According to BEEF-vdW on rev-vdW-DF2 geometries, an ordered monolayer of the alcohol C8H18O (R-OH → RO* + H*, R = octyl, H* on a surface anion) on clean rutile SnO2(110) (remark: not checked against measurements; sensitive to the slab's thickness; a small difference, which magnifies errors) has a differential reaction energy per molecule from 2.33 to 3.11 molecules/nm² (negative = favorable) of -1.1 eV. At the DFT (r2SCAN) level, an added C atom (bonded to 3 Ti at 2.07 to 2.22 Å, 2 Al at 2.11 to 2.17 Å and 1 Hf at 2.30 Å; 0.4 Å outside the electrode's outer plane) at C on O's site (0.4 Å outside the electrode's outer plane) in a stack of amorphous HfO2 sandwiched between Ti3AlC(001) electrodes (remark: one small model of the interface; includes a wider rearrangement of the stack; atoms move off their sites; the stack's own moments are left out) shows a carbon net charge from Bader partitioning of the ground-state density of -2.58 e. According to harmonic transition-state theory on RPBE//rev-vdW-DF2, the elementary step WO2Cl2(ads) + Si(ads) → WO2Cl(ads) + SiCl(ads) on Si-terminated tetragonal WSi2(112) at a precoverage of 14.5 Si nm⁻² (1.24 nm² surface supercell) (remark: the surface itself rearranges; the search may have missed a lower arrangement of the layer; only an estimate, as no saddle converged; may be too fast, as any rise to the separated fragments isn't counted) has a log10 of the forward reaction rate per site in s⁻¹ at unit coverages and 200 °C of -1.8, a log10 of the forward reaction rate per site in s⁻¹ at unit coverages and 300 °C of 0.6 and a log10 of the forward reaction rate per site in s⁻¹ at unit coverages and 400 °C of 2.3. At the DFT-PBEsol level, the band of the rock of CH3 bonded to Ru and Si (the 3rd highest in wavenumber of 3 such; 2 modes per cell) at the reacting site before the step SiMe3* → SiMe2* + Me* (earlier: SiMe3(NMe2) dissociates at its bond to NMe2) on bare Ru(0001) (1.0 nm² cell) (remark: such values missed their lab check in r2SCAN+rVV10) shows a harmonic vibrational frequency (intensity-weighted average) of 671 cm⁻¹.